First-principles data

Within DFT (LDA), the L11 NiCu (112̄0) surface (6.2 Å film) is found to have a work function of 4.87 eV. A film, in (112̄0) orientation, of PdAu (about 7 Å thick ({110} on the underlying cubic axes), with Pt for the outermost Pd) was studied in DFT-PBEsol, where its work function equals 5.20 eV.